Computed values

We ran r2SCAN on Li2SrCa2O4 (space group R-3m) and found that its computed E_gap is 4.1 eV.